[GGA-PBEsol] La2AlGaO6 [R-3]: median ħω of optical transitions = 8.587 eV
[r²SCAN] thortveitite-type Sc2Ge2O7, under 9 GPa: median ħω of optical transitions = 9.687 eV
[rev-vdW-DF2] SiO2 [P-3m1]: median ħω of optical transitions = 13.68 eV
[LC-ωPBE] At1 Lu3 O4 [#123]: median ħω of optical transitions = 14.41 eV
[r²SCAN] Pb3 Se3 Sn1 Te1 [#38]: median ħω of optical transitions = 2.447 eV
[HSE06+BSE] Hf1 O8 Sb2 Sr1 [#164]: median ħω of optical transitions = 7.805 eV
[GGA-PBEsol] Li2 Mg1 S4 Si1 [#5]: median ħω of optical transitions = 6.967 eV, E − E(I-42m ordering) = -8.018 meV/atom
[G0W0+BSE] 4H-ZnS [P63mc], +1% biaxial strain in the (11-20) plane, other dimensions held: median ħω of optical transitions = 6.096 eV
[rev-vdW-DF2] RbAs4N3O6 [P6/mmm]: median ħω of optical transitions = 6.847 eV, harmonic average of the effective mass of holes over crystal directions = 2.478 m0
[mTASK] Se1 Sn1 Te1 Tl2 [#11], at the lattice parameters of K2SnSeTe: median ħω of optical transitions = 4.126 eV
[GGA-PBEsol] Au1 Cs5 O2 Te1 [#123], [001] axis strained by +1.5%, remaining dimensions unchanged: median ħω of optical transitions = 5.382 eV, ΔE vs. the undeformed cell = 0.986 meV/atom, uniaxial stress σ (positive in tension) = 0.619 GPa
[HSE06+BSE] Li9NS3 [Pm-3m]: median ħω of optical transitions = 6.078 eV
[r²SCAN] In2 Te3 [#109]: median ħω of optical transitions = 4.414 eV
[r²SCAN] Al3 As1 S3 [#8]: median ħω of optical transitions = 6.397 eV
[HSE12s] Cu1 F2 H4 O2 [#12] (remark: doubtful: the result may have an error that comes from the set-up or the analysis): median ħω of optical transitions = 20.34 eV
[r2SCAN+rVV10] Al2 N1 P1 [#38]: median ħω of optical transitions = 4.995 eV
[GGA-PBEsol] Mg2ZnCdO4 [P1], P1 order: median ħω of optical transitions = 8.080 eV, E − E(C2/m ordering) = 0.107 meV/atom
[r2SCAN+rVV10] O2 Se1 Sr4 Te1 [#38]: median ħω of optical transitions = 6.028 eV
[GGA-PBEsol] F5 H1 Hf1 K2 [#38], under 8 GPa: median ħω of optical transitions = 12.12 eV
[rev-vdW-DF2] Cd1 Pb3 Se4 [#38]: median ħω of optical transitions = 2.552 eV
[r²SCAN] Cd2 Pb3 S3 Se2 [#166]: median ħω of optical transitions = 3.573 eV
[GGA-PBEsol] Ba1 Nb2 O6 [#51]: median ħω of optical transitions = 5.874 eV
[mTASK] antifluorite Mg2Ge: median ħω of optical transitions = 4.404 eV
[mBJ] As1 Cd1 Cs2 H1 [#11]: median ħω of optical transitions = 4.591 eV
[mBEEF] Co1 P1 S1 [#14]: median ħω of optical transitions = 3.775 eV
[SCAN+rVV10] Pb1 S3 Zr1 [#221]: median ħω of optical transitions = 3.012 eV
[TASK] Ca1 Sr1 Te4 [#125]: median ħω of optical transitions = 4.592 eV
[HSE] InGa2AlSb4 [Aem2]: median ħω of optical transitions = 3.760 eV
[HSE06+BSE] F6 Sn1 Ti1 [#225]: median ħω of optical transitions = 4.875 eV
[mBJ] Li1 Na2 Sb1 Se4 [#82]: median ħω of optical transitions = 5.661 eV
[GGA-PBEsol] Ag3 F7 Ge1 [#160], at the lattice parameters of Ag3TiF7: median ħω of optical transitions = 6.965 eV
[v2-sregTM] BN [F-43m], +3.6% shear strain between [110] and [001]: median ħω of optical transitions = 12.63 eV